amorphous InGaZnO4 (cooled at 270 K/ps), In atom (with a share of the trapped electrons; neighbours O at 2.09, 2.22, 2.25 and 2.26 Å; nearest metal In at 2.68 Å; 2.05 Å from the defect) at an O vacancy (charge 0; the missing O was bonded to 3 In and 1 Ga; nearest metals In at 1.5 Å, In at 2.1 Å, In at 2.4 Å, Ga at 2.8 Å and In at 3.7 Å)
functional: r2SCAN ΔSCF
remark: not checked against measurements; a learned potential made the glass
EB(In 3d) − ⟨EB(In 3d, defect-free film)⟩: -0.03 eV